{"compound": "NaTl3Cu4Te2O12", "space_group": "C2/m", "system": "Pb substituting for Tl (site 2 of 2), 1 in 6", "method": "DFT (r2SCAN)", "remark": "not the ground state", "total spin magnetic moment of the cell [μB]": 7, "largest on-site spin moment [μB]": 0.613}
{"compound": "orthorhombic Cd2SnO4", "system": "copper dopant on a tin site, 1 out of 4", "method": "DFT (r2SCAN)", "theoretical maximum gap around the Fermi energy [eV]": 0.376, "theoretical gap between the highest occupied and lowest unoccupied levels [eV]": 0.376}
{"compound": "chalcopyrite CdGeP2", "space_group": "I-42d", "system": "calcium dopant on a cadmium site, 1 out of 8", "method": "DFT (r2SCAN)", "cell parameter a [angstrom]": 5.833, "unit cell dimension c [angstrom]": 10.75, "average nearest-neighbor distance at the 4-coordinate dopant site [angstrom]": 2.710, "ΔV_atom/V_atom [%]": 1.728}
{"compound": "B1 H1 O4 Zn2", "space_group": "P2_1", "system": "copper dopant on a zinc site (site 2 of 2), 1 out of 8", "method": "r2SCAN+rVV10", "remark": "doubtful: it relaxed to a cell whose proportions differ from the given one's by over 8%", "total spin magnetic moment of the cell [μB]": 1, "largest on-site spin moment [μB]": 0.698}
{"compound": "Sr3SbBr3", "space_group": "Pm-3m", "system": "Sn substituting for Sb, 1 in 4", "method": "B1WC", "remark": "doubtful", "total spin magnetic moment of the cell [μB]": 0.250, "largest on-site spin moment [μB]": 0.072}
{"compound": "Zr2Pt2GaBi", "space_group": "I-42d", "method": "r2SCAN+rVV10", "enthalpy of formation [eV/atom]": -0.98}
{"compound": "Cr4 Ga1", "space_group": "I4/m", "method": "SCAN", "average DOS within approximately ±0.4 eV of the Fermi level [states/eV per atom]": 0.632}
{"compound": "Hf4TiC5", "space_group": "I4/m", "system": "(100) surface, 7.2 Å film", "method": "DFT (PBEsol)", "average DOS within approximately ±0.2 eV of the Fermi level [states/eV per atom]": 0.125}
{"compound": "KPF6", "space_group": "R-3", "system": "O substituting for F, 16.7% O", "method": "DFT (LDA)", "total spin magnetic moment of the cell [μB]": 1, "largest on-site spin moment [μB]": 0.849}
{"compound": "anti-K2NiF4-type K4OBr2", "system": "neutral hydrogen interstitial, 35-site supercell", "method": "DFT (r2SCAN)", "theoretical maximum gap around the Fermi energy [eV]": 1.402, "theoretical gap between the highest occupied and lowest unoccupied levels [eV]": 0.000}
{"compound": "SiGeO4", "space_group": "C2", "method": "DFT (r2SCAN)", "mass per unit volume [g/cm^3]": 3.317, "nearest-neighbor distance averaged over all atoms [angstrom]": 1.645, "cell parameter a [angstrom]": 10.40, "lattice parameter b [angstrom]": 11.04, "unit cell dimension c [angstrom]": 4.868, "cell angle beta (conventional cell) [degrees]": 117.8}
{"compound": "Fe2 Mn1 Ni9", "space_group": "Cmmm", "method": "DFT (LDA)", "remark": "doubtful: it includes the strain energy of another functional's geometry", "enthalpy of formation [eV/atom]": -0.03}
{"compound": "Se2 Ta5", "space_group": "I4/mmm", "method": "PET-OMat-S (machine-learned potential)", "remark": "doubtful: it includes the strain energy of another functional's geometry", "enthalpy of formation [eV/atom]": -0.37}
{"compound": "Ga1 Ge1 Mn1", "space_group": "P4/nmm", "expt.": "ordered moment = 1.66 μB (Cu2Sb type, for Mn, M(I) site)", "method": "DFT (LDA)", "average DOS within approximately ±0.4 eV of the Fermi level [states/eV per atom]": 0.719, "spin polarisation of the electronic states near the Fermi level [%]": -20.77, "largest on-site spin moment [μB]": 2.140}
{"compound": "H6 K1 Rh1 Sr1", "space_group": "F-43m", "method": "HISS", "average electron effective mass [m0]": 0.58}
{"compound": "ZnTa2O6", "space_group": "P42/mnm", "system": "Re substituting for Ta, 1 in 8", "expt.": "undoped ZnTa2O6 (Pbcn): band gap = 4.36 eV", "method": "DD-RSH-CAM", "remark": "doubtful", "theoretical maximum gap around the Fermi energy [eV]": 2.457}
{"compound": "Al2 Ni1 Ta1", "space_group": "P4/mmm", "system": "(1 1 0)-oriented surface, 8.0 Å thin film", "method": "DFT (r2SCAN)", "theoretical E_gap [eV]": 0.00}
{"compound": "BaNi2Ge", "space_group": "P63/mmc", "system": "(10-10) surface, 10.7 Å film", "method": "hybrid DFT (HSE06)", "remark": "doubtful: it includes the strain energy of another functional's geometry", "surface energy [J/m2]": 1.11}
{"compound": "Cu2 Mg1 Se4 Sn1", "space_group": "P-42m", "system": "sulfur dopant on a selenium site, 1 out of 16", "method": "DFT (PBEsol)", "remark": "doubtful: the average over energy may be far from the value at the Fermi level itself, and can even change the other way", "average DOS within approximately ±0.4 eV of the Fermi level [states/eV per atom]": 0.213}
{"compound": "Ge2 K2 O7 Pb2", "space_group": "P-3", "method": "hybrid DFT (HSE06)", "theoretical E_gap [eV]": 4.23}
{"compound": "C1 Hf2 Sb1", "space_group": "R-3m", "method": "DFT (PBEsol)", "atomic volume [A^3/atom]": 17.2}
{"compound": "Ag1 Sc1 Se2", "space_group": "P-3m1", "system": "zinc dopant on a silver site, 1 out of 9", "method": "r2SCAN-L", "theoretical maximum gap around the Fermi energy [eV]": 0.628, "theoretical gap between the highest occupied and lowest unoccupied levels [eV]": 0.000}
{"compound": "Ca1 La2 Zn1", "space_group": "P4/mmm", "method": "optPBE-vdW", "average DOS within approximately ±0.4 eV of the Fermi level [states/eV per atom]": 1.328}
{"compound": "Au1 Ba1 Mg2 Zn1", "space_group": "I4mm", "method": "PBEsol+D3(BJ)", "theoretical E_gap [eV]": 0.00}
{"compound": "Al1 Cl6 Fr2 K1", "space_group": "Fm-3m", "method": "DFT (PBEsol)", "ν (Hill average)": 0.286, "polycrystalline P-wave velocity [km s⁻¹]": 2.948, "shear sound speed (polycrystalline) [km s⁻¹]": 1.613, "θD from elastic constants [K]": 172.7}
{"compound": "SrPdSn3", "space_group": "I4mm", "system": "Ba substituting for Sr, 1 in 5", "method": "r2SCAN+SOC", "remark": "doubtful: it includes the strain energy of another functional's geometry", "energy of substitution [eV]": -0.40}
{"compound": "Au1 Ba1 Ge2 In1", "space_group": "I4mm", "method": "r2SCAN+SOC", "average DOS within approximately ±0.4 eV of the Fermi level [states/eV per atom]": 0.348}
{"compound": "Au1 Bi1 O2", "system": "(001)-oriented film, thickness: approx. 12 Å, indexing: ordered cell, substitution: As for outermost Bi", "method": "DFT (PBEsol)", "IP [eV]": 5.48}
{"compound": "Co6 P6 Ti2 Zr1", "space_group": "Fmmm", "method": "optPBE-vdW", "remark": "doubtful: it includes the strain energy of another functional's geometry", "ZrCo2P2–TiCo2P2 mixing energy (I4/mmm endmembers as reference) [meV atom⁻¹]": 3.670}
{"compound": "Au3 Ba1 Ge1", "space_group": "P4/nmm", "method": "DFT (r2SCAN)", "average DOS within approximately ±0.4 eV of the Fermi level [states/eV per atom]": 0.361}
{"compound": "Mg2 Mo3 O8", "space_group": "P6_3mc", "system": "sodium dopant on a magnesium site (6-fold site), 1 out of 4", "method": "optB88-vdW", "remark": "doubtful: it includes the strain energy of another functional's geometry", "energy of substitution [eV]": 2.32}
{"compound": "O1 Si3 Ti5", "space_group": "P6_3/mcm", "method": "DFT (PBEsol)", "bulk modulus B0 [GPa]": 175}